Computed values

Task: estimate the harmonic transition-state theory on rev-vdW-DF2 result for the reaction Al(CH3CH(CH2)CH3)3I* + Cu* → Al(CH3CH(CH2)CH3)2I* + Cu(CH3CH(CH2)CH3)* on Al/Cu-terminated θ-CuAl2(101) (remark: this method missed its lab check on barriers; a bond is so stretched that an adsorbate may be little more than its pieces).
Answer: base-10 logarithm of the per-site reverse rate constant in s⁻¹ at 300 °C and unit coverages 2.8

Task: estimate the r²SCAN+rVV10//rev-vdW-DF2 result for the reaction HCOOH* → CHOH* + O* on Mo(110) precovered with 2.7 CH2CHCH2 per nm² (1.12 nm² cell) (remark: the same calculation in rev-vdW-DF2 missed its lab check on clean surfaces' barriers; any barrier to entering the layer is left out).
Answer: transition-state energy referenced to the vapor-phase reactant -1.29 eV

Task: estimate the r²SCAN+rVV10 result for the reaction In-O-H* + SiMe3(NMe2) → In-O-SiMe3* + HNMe2 (next cycle's ligand exchange; following O-H* + InMe3 → O-InMe2* + CH4 and then O-InMe2* + H2O → O-InMe(OH)* + CH4 and then O-InMe(OH)* + H2O → O-In(OH)2* + CH4; the grafted In is bonded to one O and one OH of the surface) on hydroxylated α-cristobalite SiO2(101) (single silanols, 4.9 OH/nm²) (computational cell spanning 1.63 nm^2) (remark: the saddle covers only a later part of the step; the starting surface has a lower form).
Answer: TS bond length of the new H-N bond 1.03 angstrom, TS bond length of the new Si-O bond 1.86 angstrom, TS bond length of the new H-O bond 1.13 angstrom, transition-state O-H bond length, shorter of the two bonds broken 1.29 angstrom, transition-state O-H bond length, longer of the two bonds broken 1.87 angstrom and TS bond length of the scissile Si-N bond 2.00 angstrom

Task: estimate the DFT (PBEsol) result for the band of the Hf-O stretch of O bonded to Hf and Si (mixed with the motion of the slab's own bonds; one mode per cell) at the reacting site after the step O-H* + HfCl4 → O-HfCl3* + HCl on Si(111) slab bearing a single chemisorbed OH on every top-layer atom (slab model with a cell area of 1.2 nm²) (remark: an idealized termination; the product may have lower forms).
Answer: harmonic normal-mode frequency 462 cm^-1

Task: estimate the DFT (LDA) result for an anatase cell of 16 TiO2 units in which dysprosium replaces 1 of the titanium atoms and fluorine replaces 1 of the oxygen atoms (most stable configuration found, fully relaxed cell, P1 symmetry, ideal anatase axes with a ≤ b) (remark: not checked against measurements; functionals give different space groups).
Answer: a-axis length 3.746 angstrom, b-axis length 3.764 angstrom, cell parameter along the c axis 9.702 angstrom, unit-cell volume per formula unit (V/Z) 34.20 Å^3 and largest cell-angle deviation Δθ_max from 90° 0.2 deg

Q: What does r²SCAN ΔSCF on r²SCAN+rVV10 geometries give for an N atom (in C9H24HfN3; bonded to 2 C and Hf; one of 3 alike) of the adsorbed product of the step O-H* + Hf(NEtMe)4 → O-Hf(NEtMe)3* + HNEtMe on hydroxylated wurtzite ZnO(10-10), with 3.0 terminal OH, 3.0 bridging OH and 3.0 H2O per nm² (coverage 0.75 per nm²) (remark: not checked against measurements; the product may have lower forms)?
A: The change in N 1s binding energy from its value for N bonded to 2 C and one Hf in tetrakis(ethylmethylamido)hafnium(IV) vapour is -0.98 eV, the initial-state contribution to the N 1s core-level shift relative to N bonded to 2 C and Hf in gas-phase Hf(NEtMe)4 is -0.17 eV and the screening contribution to the N 1s binding energy shift with respect to N bound to 2 C and Hf in gaseous TEMAH is -0.81 eV.

Task: estimate the HSE06 on r²SCAN geometries result for an O atom (bonded to 3 In and 1 Zn; 3.41 Å from the defect) at interstitial H (charge -1; as a hydroxyl; nearest metals In at 2.3 Å, In at 2.5 Å, Zn at 2.5 Å, Zn at 2.6 Å and Zn at 2.7 Å) in amorphous multicomponent oxide with In, Ga and Zn cations in a mole ratio of 2:1:3 (remark: such values missed their lab check; a learned potential made the glass; metals trap two of the electrons, and in HSE06 such forms are almost never as stable as charge +1).
Answer: nuclear quadrupole coupling constant C_Q of ¹⁷O -1.95 MHz

Q: What does ωB97X-D3(BJ) give for the abstraction reaction RhCl3 + GeH3 → RhCl2 + GeH3Cl in the gas phase?
A: The Hirshfeld stockholder charge on the first product's rhodium atom is 0.49 e, the r_Ge–Cl (new bond in product 2) is 2.15 angstrom, the Mayer bond order of the new Ge-Cl bond in the second product is 1.01 and the Ge Hirshfeld charge (product 2) is 0.33 e.

Task: estimate the rev-vdW-DF2 result for the reaction Zr(cyclo[C(CH2)CHCHCHCH])(MeCp)* → Zr(MeCp)* + cyclo[C(CH2)CHCHCHCH]* on Si-terminated ZrSi2(021) (axes c < a < b) (remark: this method missed its lab check; a lower path, on which other bonds change too, may exist; only an estimate, as no saddle converged).
Answer: E_TS − E_IS, with the adsorbed reactant as initial state 1.57 eV

Task: estimate the hybrid DFT (HSE06) result for a pair made of substitutional Sc on the Si site and a C monovacancy in 4H-SiC (hk pair with h on the C sublattice and k on the Si sublattice, net magnetic moment 0 μB when the charge is +1 and 1 μB when it is 0).
Answer: generalized coordinate change ΔQ, charge states +1/0 1.40 amu^½ Å and max. atomic displacement, +1/0 0.12 angstrom

Q: What does r²SCAN molecular dynamics give for the recoil ejection of HfF from the surface of hydroxylated monoclinic HfO2(-111), with 2.3 terminal OH and 2.3 bridging OH per nm², then modified (OH replaced by F: 3.1 per nm²) (kick along the outward normal to the group HfF as a whole with ligands that it shared with its neighbours, which has 6 Hf-O and 1 F-Hf bonds to the surface and whose Hf lies 2.01 Å below the highest atom, 1.31 nm² cell at 0 K) (remark: not checked against measurements; may be off, as the trajectory didn't conserve energy well; it passes close to another atom; a weaker kick sends it skimming sideways, and might free it in the end; the threshold for a recoil of one of its atoms alone could be quite different)?
A: The threshold recoil energy for ejection of Hf as HfFO(OH) is 19.6 eV.

Task: estimate the DFT (r2SCAN) result for a pair made of an In monovacancy and interstitial H in InGaZnO4 [P2/m] (cations ordered, In site, first shell of 6 O with mean distance 2.19 Å, m_tot = 1 μB at q = -1 and 0 μB at q = -2) (remark: from an extrapolated curve; such barriers missed their lab check, and real ones can be far lower).
Answer: Marcus barrier for electron capture in charge state -1 0.36 eV, classical h⁺ capture barrier (CCD curve crossing, q_initial = -2) 0.00 eV and Marcus barrier for hole capture in charge state -2 0.00 eV